Computed values

Calculations on Si: silicon with 3 As added and 2 Si removed, in charge state +2, structure dbb80f with PBEsol yield an energy relative to the initial configuration of -0.79 eV.